Simulation summary

Within DFT (r2SCAN), MnAu9Ni2 [P4/mmm] is found to have a DOS within ~0.4 eV of E<sub>F</sub> of 0.691 states/eV per atom, a near-E<sub>F</sub> spin polarization of 24.16 % and a largest single-site spin moment (m<sub>max</sub>) of 4.278 Bohr magnetons.